Crystal & Symmetry & Case & Method & Remark & Result \\
\hline
gaseous Pt(PF3)4 & - & name: tetrakis(trifluorophosphine)platinum & binary-encounter-Bethe (BEB) theory on G0W0 levels//ωB97X-D3(BJ) & not checked against measurements & maximum total ionisation cross section by electron impact 29.2 Å²; electron energy at which the ionization cross section peaks 104 eV \\
In-Ga-O in the amorphous phase (In:Ga at. ratio 1:1) & - & H on metal at an O vacancy holding one H (charge -1; with two electrons trapped on metals) & HSE06 on r2SCAN geometries & such values missed their lab check, which had only other elements; a learned potential made the glass; some sites may ionize in a larger cell; some sites aren't minima in HSE06; some sites include a lasting rearrangement of the glass; most sites are probably less stable than at charge +1 & mean absolute value of C_Q(H-2) over the 7 sites bonded to 2 In 0.056 MHz; mean magnitude of the nuclear quadrupole coupling constant C_Q of ²H over the 15 sites bonded to 1 In and 1 Ga 0.075 MHz \\
hexagonal lanthanum sesquioxide & P-3m1 & nitrogen–fluorine complex (N_O–F_O), charge 0, at a 6-fold site of O and a 4-fold site of O, Cs symmetry, atom: the defect's N, with 4 La as neighbours & r²SCAN & - & single-atom spring constant k_max along the stiffest direction with all other atoms clamped 12.8 eV/Å²; second-largest eigenvalue of the single-atom Hessian (all other atoms frozen) 11.7 eV/Å²; minimum principal value of the onsite force-constant tensor Φ_ii (all other atoms clamped) 8.56 eV/Å² \\
Ta substituting for Sc at the Σ3 (112)[1-10] symmetric tilt grain boundary in L12 Al3Sc & - & 0.61 solute atoms per nm² & LAK + Landauer transport & the same calculation in r2SCAN missed its lab check on pure metals' clean boundaries; may not be converged & ΔRA relative to the clean boundary 0.040 fΩ m²; resistance–area product (RA) 1.81 fΩ m²; electron reflection coefficient R (mean) 50.4 %; Landauer–Büttiker conductance per unit area 0.2782 ×10¹⁵ S/m² \\